DFT results

When a sheet of AsP (space group P21/m) (1 layer) is calculated with HSE06+D3(BJ), the electron affinity is 3.81 eV.